Simulation summary

According to r²SCAN+rVV10, the reaction Ga* + 3 F* + 2 Hacac(g) → Ga vacancy + GaF(acac)2(g) + 2 HF(g) at a top Ga atom (originally bonded to 6 F) on six-coordinated surface site of GaF3(01-12) (surface unit cell of 2.01 nm²) (remark: this method missed its lab check on which materials etch) has an overall reaction energy per removed atom of 3.54 eV.

At the r²SCAN-D4//ωB97X-D3(BJ) level, gaseous Cu(nacnac)(NCMe) (name: (acetonitrile)(N,N'-dimethyl-2,4-pentanediiminato)copper) (remark: not checked against measurements) shows a vertical ionization potential of 6.41 eV and an IP_ad (cation rearranges during geometry optimization) of 6.08 eV.

At the HSE06 level, Se at the O position (Se_O) in baddeleyite (ZrO2) (4-coordinate O site, mean O–Zr bond length 2.21 Å, spin-only moments 0 μB (charge +4) and 1 μB (charge +3), charge +3 in a higher-lying local minimum) (remark: it has rearranged away from the named sites; one charge is never the lowest (negative U)) shows an offset ΔQ of the potential energy curve minima for charge states +4 and +3 of 3.98 amu^½ Å and a largest single-atom relaxation between charge states +4 and +3 of 0.35 angstrom.

At the HSE06 level, an Al vacancy near the interface of pseudomorphic Al0.5Ga0.5N on GaN(0001) (6.0 Å into the Al0.5Ga0.5N from interface 2, the N face, (000-1), of GaN against Al0.5Ga0.5N, at a site bonded to 4 N) (remark: one site in one model; a metastable level; the defect moves or rebonds away from this site; a broken-symmetry spin state; this method missed its lab check; includes rebonding) shows a vertical transition level relative to the valence band maximum of GaN, q = +2 → +1 of 2.61 eV, a structural relaxation energy after vertical charging, q = +2 to q = +1 of 1.98 eV and a total mass-weighted displacement, +2/+1 of 10.8 amu^½ Å.

According to LAK on r²SCAN geometries, a Ga atom (with a share of the trapped electrons; neighbours O at 1.90, 1.93, 2.12 and 2.31 Å; nearest metal Ga at 2.70 Å; 1.53 Å from the defect) at an O vacancy (charge 0; the missing O was bonded to 1 In and 2 Ga; nearest metals Ga at 1.5 Å, Ga at 1.6 Å, In at 2.3 Å, Zn at 2.9 Å and Zn at 2.9 Å) in amorphous 1:2:1 indium-gallium-zinc oxide (remark: such values missed their lab check; a learned potential made the glass) has a C_Q(⁷¹Ga) of 25.8 MHz and a quadrupole asymmetry parameter η of 0.31.

According to r²SCAN, anion-site S-doped (4.17%) layered hexagonal ZnO, constrained flat (Zn48O46S2 supercell, zero stress) (remark: the same calculation in HSE06 missed its lab check) has a calculated band-gap energy (counting any defect levels) of 1.28 eV.

At the HSE06 on r²SCAN geometries level, an In atom (bonded to 6 O at 2.04 to 2.33 Å) in In-Ga-O in the amorphous phase (In:Ga at. ratio 3:1) (melt-quench model no. 6, without defects) (remark: such values missed their lab check, which had only other elements; a learned potential made the glass; the sign means little, as η is near 1) shows an indium-115 quadrupolar coupling C_Q of 253 MHz.

According to r²SCAN, an O atom (bonded to 2 Ga and 1 Zn; 3.10 Å from the defect) at an O vacancy holding one H (charge +1; as H on metal; the missing O was bonded to 2 Ga and 2 Zn; nearest metals Ga at 2.2 Å, Zn at 2.4 Å, Ga at 2.4 Å, Zn at 2.6 Å and Ga at 3.5 Å) in Ga-Zn-O in the amorphous phase (Ga:Zn at. ratio 2:1) (remark: such values missed their lab check; a learned potential made the glass) has a ¹⁷O NMR quadrupolar coupling parameter C_Q of 4.79 MHz and a quadrupole asymmetry parameter η of 0.41.

According to PBEsol on HSE06 geometries, the N-W pair (N_O–W_Hf) in hafnium zirconium oxide HfZrO4 (Pc) (polar orthorhombic phase, Hf and Zr in alternate (001) planes, charge -1, spin 1, on the O site with 2 Hf and 2 Zr at a mean 2.19 Å, about C1 symmetry, nucleus: Zr with 7 O at 2.04 to 2.25 Å, 3.44 Å from the atom with the most spin) (remark: hardly checked against measurements for such a metal; the isotropic part lacks core polarization) has a ⁹¹Zr dipolar hyperfine term T (A∥ = a_iso + 2T) of -0.23 MHz.

According to HSE06, the F-F pair (F_N–F_N) in gallium nitride GaN (charge +1, spin 1/2, about C1 symmetry, nucleus: F with 2 Ga at 1.88 to 2.11 Å, part of the defect, 2.91 Å from the atom with the most spin) (remark: this charge is never the stable one; in a test radical the isotropic part was over 25% off the all-electron value) has an isotropic ¹⁹F hyperfine coupling constant of 71.2 MHz and an anisotropic ¹⁹F hyperfine constant b (A∥ = a + 2b) of 29.1 MHz.

According to r²SCAN on HSE06 geometries, a Ge-vacancy complex (Ge_C–V_C) in cubic diamond (C) (charge +1, spin 1/2, about C2h symmetry, nucleus: C with 4 C at 1.53 to 1.54 Å, 4.46 Å from the atom with the most spin, mean of 4 alike) (remark: in a test radical the isotropic part was over 25% off the all-electron value) has a carbon-13 contact hyperfine coupling of 3.68 MHz and an anisotropic ¹³C HFC A_aniso (A∥ = A_iso + 2A_aniso) of 0.83 MHz.

At the LAK on r²SCAN geometries level, rutile GeO2 (P42/mnm) containing 7.5×10²⁰ cm⁻³ substitutional Ti on Ge sites (2.08% site fraction) (periodically doped with neutral impurities, r2SCAN cell parameters from before doping, excluding SOC) (remark: not checked against measurements) shows a CB group velocity divided by that of the pristine host, corrected for supercell folding and taken at the level one electron per impurity atom would reach of 0.99, a Bloch spectral weight of the unfolded CB where EF would lie if each dopant donated one electron of 97 %, a Ti character of the conduction band at the Fermi level corresponding to one electron per dopant of 0.4 % and a conduction-band character from the original atom on the dopant site before substitution, at the one-electron-per-dopant Fermi level of 1.2 %.

According to r²SCAN + harmonic transition-state theory, a Ga dangling bond with two As and one O back-bond near the Al2O3/cation-terminated In0.5Ga0.5As(001) interface (0.5 Å into the In0.5Ga0.5As from interface 2, the lower cation-terminated (001) face of In0.5Ga0.5As against Al2O3, total charge 0, reaction: Ga-H → bare Ga + H on a nearby anion) (remark: one path at one site in one model; only H's modes are counted; no tunnelling; not checked against measurements) has a ratio of forward rate constants for H and D, kf(H)/kf(D), at 125 °C of 2.0 and a ratio of forward rate constants for H and D, kf(H)/kf(D), at 400 °C of 1.6.

At the HSE06 at r²SCAN's lattice level, the B-O pair (B_Si–O_i) in 4H-SiC (4H polytype, charge -1, Cs symmetry, local vibrational mode: the highest of 5, shared by the defect's O and B) shows a harmonic frequency ω of 1278 1/cm.

According to B3LYP-D4/C-PCM with no outer waters, the uncharged aqueous species [Ba(OH)2(H2O)6] (distorted square antiprismatic, singlet) has a d_min(Ba–OH) of 2.763 angstrom, a maximum Ba–O bond length to a hydroxide ligand of 2.779 angstrom, a shortest Ba–OH2 bond length of 2.791 angstrom and a longest Ba–OH2 bond length of 2.916 angstrom.

At the HSE06 on r²SCAN+rVV10 geometries level, polar orthorhombic (Pca21) ZrO2 with Zn on 3.12% of the cation sites and compensating vacancies on 1.56% of the O sites ((111) film at -2% biaxial strain, one quasi-random Zr31ZnO63 cell, uniform polarization reversal with the polar and spacer layers swapping roles) shows a calculated band-gap energy (at the transition state) of 5.21 eV.

At the HSE06 on r²SCAN+rVV10 geometries level, zinc blende ZnO with Mn on 25% of the cation sites (stress-free, one quasi-random Zn36Mn12O48 cell) (remark: this method missed its lab check; an electronic state is unsure; a structure has almost no gap, so the k-mesh may be too coarse) shows a calculated band-gap energy (counting any defect levels) of 1.10 eV.

According to r²SCAN, Cr diffusion by exchange with a vacancy in niobium boride NbB2 (P6/mmm) (substituting for Nb, as a complex with a vacant Nb site) has a Bader atomic charge of chromium in the transition-state configuration of 0.88 e, a local magnetic moment on Cr in the transition state of 1.97 μB, a saddle-point relaxation volume of -0.5 Å³, a d_min(Cr-B) at the TS of 2.20 angstrom and a d_min(Cr-Nb) at the TS of 2.50 angstrom.

At the r²SCAN+rVV10//rev-vdW-DF2 level, the reaction cyclo[C(CC)CHCHCHCH]* → CHCHCHCHCCC* on Mo(110) precovered with 10.7 O per nm² (1.12 nm² cell) (remark: not checked against measurements; the layer rearranges into a higher form than its reference, and a lower one may exist; the layer has a lower arrangement that the search missed) shows a reaction energy for separately adsorbed reactants and products of 0.48 eV.

At the r²SCAN level, a Zn atom (neighbours O at 1.87, 1.91 and 1.96 Å; nearest metal Ga at 3.02 Å; 2.51 Å from the defect) at an O vacancy with one H 2.2 Å away (charge 0; as H on metal; the missing O was bonded to 2 Ga and 1 Zn; the metals nearest to the vacant site are Ga at 1.9 Å, Zn at 2.5 Å, Ga at 2.7 Å, Zn at 3.1 Å and Zn at 3.2 Å) in amorphous 1:1:2 indium-gallium-zinc oxide (remark: a learned potential made the glass; this form is never the stable one in HSE06) shows a s-projected atomic spin population (PAW sphere) of 0.005 electrons, an atomic p spin population (PAW sphere) of 0.009 electrons and a d-projected spin population within the atomic PAW sphere of 0.008 electrons.

At the PBEsol level, the band of the symmetric C-H stretch of CH3 bonded to N (3 modes per cell) at the reacting site before the step N-Hf(NH2)(NMe2)2* + NH3 → N-Hf(NH2)2(NMe2)* + HNMe2 (earlier: Hf(NMe2)4 binds at N-H and loses NMe2 as HNMe2, then NH3 replaces the grafted group's NMe2 with NH2, releasing HNMe2) on β-Si3N4(0001) with NH2 and NH coverages of 6.0 and 6.0 nm⁻² (1.5 nm² supercell) (remark: not checked against measurements; rough, from few k-points) shows an infrared intensity per cell, sum of the two in-plane polarizations of 540 km/mol.

At the HSE06 level, W at the Ga position (W_Ga) in monoclinic Ga2O3 (charge +1, spin 1, on the Ga site with 6 O at a mean 2.00 Å, about C1 symmetry, nucleus: Ga with 6 O at 1.91 to 2.13 Å, 3.13 Å from the atom with the most spin) shows a ⁶⁹Ga quadrupolar coupling constant CQ of 9.55 MHz, a η of 0.41, a local spin population from Voronoi analysis of 0.012 electrons, a s-projected spin magnetization within the atom's PAW sphere of 0.010 electrons, a PAW-sphere p spin population of the atom of 0.004 electrons and a d-orbital spin population in the atom's PAW sphere of 0.001 electrons.

At the HSE06 ΔSCF on r²SCAN+rVV10 geometries level, an I atom (in I3Si; bonded to Si, and to Hf of the surface) of reacted SiI4 (split into I3Si (on Hf and O) and I (on Hf)) on hydroxylated monoclinic HfO2(-111), with 2.3 terminal OH and 2.3 bridging OH per nm² (coverage 0.76 per nm²) (remark: not checked against measurements; other products may be lower) shows an EB(I 3d5/2) − EB(I 3d5/2, I bonded to Si in SiI4 gas) of -0.82 eV.

At the r²SCAN level, Te on O's site in alpha-Al2O3 (R-3c) (net spin 1 μB at charge +3 and 0 μB at charge +2, in a metastable form at charge +2) (remark: one charge is never the lowest (negative U); such values missed their lab check) shows a PL band width W(0 K) for electron capture by the +3 state of 0.66 eV and an emission FWHM at 0 K for hole capture in charge state +2 of 0.63 eV.

At the optB86b-vdW on r²SCAN geometries level, dissolved Sn in Mo2C (Pbcn) (rich limits set by the pure elements or spontaneous vacancies, ignoring other compounds) (remark: not checked against measurements) shows a Mo-rich equilibrium activation enthalpy of interstitial diffusion, with its most stable site as the zero of energy of 4.95 eV and a C-rich equilibrium activation enthalpy of interstitial diffusion, with its most stable site as the zero of energy of 5.23 eV.

At the ωB97X-D3(BJ) level, the reactant complex of the gas-phase oxidative addition Ru(Me-amd)2(CO) + CH3OH → RuH(Me-amd)2(CH3O)(CO) (singlet; Me-amd: N,N'-dimethylacetamidinate) shows an oxygen–hydrogen distance for the bond that the reaction cleaves of 0.97 angstrom, an O-H MBO (bond broken on reaction) of 0.93, a Ru–O distance (bond formed in the reaction) of 2.23 angstrom, a Mayer bond index of the Ru-O bond that the reaction creates of 0.28, a Ru–H distance (bond formed in the reaction) of 2.48 angstrom and a Mayer bond index of the Ru-H bond that the reaction creates of 0.04.

According to r²SCAN, V_Si near the interface of SiO2 on the polar faces of 4H-SiC, model 3 (distance 3.2 Å into the 4H-SiC layer from interface 1, 4H-SiC Si-face (0001) / SiO2, site with 4 bonds to C) (remark: one site in one model; a metastable level in HSE06; the defect moves or rebonds away from this site; the same calculation in HSE06 missed its lab check) has an Et − Ev (+1/-1), 4H-SiC of 1.17 eV.

At the r²SCAN level, the 15 O atoms (those within 4 Å of the defect) at an O vacancy holding two H (charge 0; as two H on metals; the missing O was bonded to 4 In; nearest metals In at 2.1 Å, In at 2.2 Å, In at 2.3 Å, In at 2.4 Å and Ga at 3.2 Å) in amorphous 4:1:1 indium-gallium-zinc oxide (remark: not checked against measurements; a learned potential made the glass) shows a mean O 1s binding energy shift in the initial-state approximation, relative to the same atoms without the defect of 0.02 eV.

According to ωB97M-V/C-PCM//B3LYP-D4, the breaking by water, helped by NH3, of the Si-Si bond of an edge SiH(OH)-Si on a ten-atom silicon cage capped with H (a (100)-face cluster model of silicon), in aqueous solution (3 additional explicit water molecules, 1 M etchant, direct pathway without adduct formation) (remark: this method missed its lab check) has a Gibbs free energy barrier at 25 °C (largest rise from the reactants or any preceding minimum) of 53.7 kJ/mol and a lg(k/s⁻¹) per bond from Eyring theory at 25 °C and c(etchant) = 1 mol/L of 3.4.

At the HSE06 on r²SCAN geometries level, a Ga atom (neighbours O at 1.92, 1.93 and 2.04 Å; H at 1.54 Å; nearest metal Ga at 3.15 Å; 1.54 Å from the defect) at an O vacancy with one H 2.3 Å away (charge 0; as H on metal; the missing O was bonded to 2 Ga and 1 Zn; the metals nearest to the vacant site are Ga at 1.6 Å, Zn at 2.6 Å, Ga at 2.9 Å, Zn at 3.4 Å and Ga at 3.4 Å) in amorphous 2:3:1 indium-gallium-zinc oxide (remark: not checked against measurements; a learned potential made the glass; this method's Ga and In couplings were 30 to 70% too small in two measured radicals; the isotropic part lacks core polarization; this form is never the stable one in HSE06) shows an isotropic average Tr(A)/3 of the ⁶⁹Ga hyperfine tensor of 116 MHz, a gallium-69 principal hyperfine value of least magnitude of 111 MHz, a principal ⁶⁹Ga hyperfine coupling constant of intermediate magnitude of 111 MHz and a ⁶⁹Ga HFC tensor principal value of greatest magnitude of 126 MHz.

At the HSE06 on r²SCAN geometries level, an O atom (bonded to 4 In; 3.18 Å from the defect) at an O vacancy (charge +2; the missing O was bonded to 4 In; nearest metals In at 2.2 Å, In at 2.2 Å, In at 2.4 Å, In at 2.4 Å and In at 3.0 Å) in In-Zn-O in the amorphous phase (In:Zn at. ratio 5:1) (remark: such values missed their lab check; a learned potential made the glass) shows a ¹⁷O NMR quadrupolar coupling parameter C_Q of 2.91 MHz.

According to optB86b-vdW, SnSSe on ZrS2 with the Se plane at the interface (Se-Sn-S upward), sliding from AbC AbC to AbC BcA stacking (sites labeled bottom to top, uppercase for anions and lowercase for cations, strained to the same lattice parameter) (remark: not checked against measurements) has a lattice parameter of 3.700 angstrom, a change in the electrostatic potential discontinuity, top-side minus bottom-side vacuum of -66.4 mV and a switchable 2D polarization (half the absolute change in out-of-plane dipole moment per unit area) of 0.294 pC/m.